Calculated properties

We ran r²SCAN on HSE06 geometries on interstitial Ir in monoclinic HfO2 (P21/c) (charge +2, spin 1/2, about Ci symmetry, nucleus: O with 4 Hf at 2.19 to 2.28 Å, 2.64 Å from the atom with the most spin, mean of 2 alike) (remark: in a test radical the isotropic part was over 25% off the all-electron value) and found that its ¹⁷O isotropic hyperfine coupling constant is -54.6 MHz and its ¹⁷O dipolar hyperfine coupling T (A∥ = a_iso + 2T) is -14.4 MHz.

When N on O's site next to a vacancy of Al in theta-Al2O3 (C2/m) (charge 0, spin 1, on the Al site with 4 O at a mean 1.77 Å and the O site with 3 Al at a mean 1.83 Å, about Cs symmetry, nucleus: O with 4 Al at 1.84 to 1.99 Å, 2.55 Å from the atom with the most spin, mean of 2 alike) is calculated with DD-PBE0 on HSE06 geometries, the ¹⁷O isotropic hyperfine coupling constant is -4.45 MHz, the ¹⁷O dipolar hyperfine coupling T (A∥ = a_iso + 2T) is -1.87 MHz, the ¹⁷O quadrupolar coupling constant CQ is -1.02 MHz and the site spin magnetisation (Voronoi-cell integration) is 0.019 electrons.